SrMgIn₄Pd₂ (Immm, #71); SG4; density of states within about 0.2 eV of the Fermi level 0.396 states/eV per atom
Tl₂HgSiSe₄ (I-42m, #121), +3% biaxial strain in (100), no Poisson relaxation; DFT-PBEsol; energy relative to the unstrained cell 10.43 meV/atom; mean in-plane stress, positive in tension 1.977 GPa
Ta2CB (P-6m2); MACE-MPA-0 (machine-learned potential); shear modulus (Hill average) 41.97 GPa; Young's modulus (Hill average) 118.2 GPa; Poisson's ratio (Hill average) 0.408
K2CdSiO4 (I-4); DFT-PBEsol; volume 15.7 Å³ per atom
Tl₃BiTe₄ (I4/mmm, #139); PET-MAD-S 1.6 (machine-learned potential); volume 33.8 Å³ per atom
TaS₂H (R3m, #160); DFT (LDA); volume 14.3 Å³ per atom
β-Y₂Si₂O₇, +1.5% biaxial strain parallel to (100); DFT-r2SCAN (remark: without LO-TO splitting); highest zone-center phonon 1086 cm⁻¹
CuGa₂Te₄ (P-42m, #111); PET-OMat-S (machine-learned potential); formation energy -0.25 eV per atom
MgY3S (Pm-3m); MACE-MPA-0 (machine-learned potential); bulk modulus 60 GPa
AuSn2 (R-3m); HISS (remark: doubtful); density of states within about 0.2 eV of the Fermi level 0.459 states/eV per atom; mean Fermi velocity 10.90 10⁵ m/s
ScAl₂Ga₂N₅ (R3m, #160); DFT-HSE06; computed band gap 3.67 eV
Ba₃SnO (Pm-3m, #221), in the Sr₃SnO lattice; DFT-r2SCAN; lowest optical phonon at the zone centre (negative if imaginary) 26.57 cm⁻¹